Computed values

formula	space group	functional	formation enthalpy [eV/atom]
ZrCuAl2	P4/mmm	RPA@r²SCAN	-0.44